Computed values

Compound; Symmetry; System; Theory; Remark; Substitutional energy [eV]
D024 TiPd3; P63/mmc; Na substituting for Ti (site 2 of 2), 1 in 12; r2SCAN+SOC; doubtful: it includes the strain energy of another functional's geometry; 1.40
VCu2RbS4; Ama2, orthorhombic; K dopant on a Rb site, substitution level 1/4; r2SCAN meta-GGA; -; 0.16
MoWS2Se2; Pmn21, orthorhombic; Ga dopant on a W site, substitution level 1/4; rVV10; -; 3.75
GaIn2P3; P21, monoclinic; Pb dopant on an In site (site 2 of 2), substitution level 1/8; r2SCAN meta-GGA; -; 1.71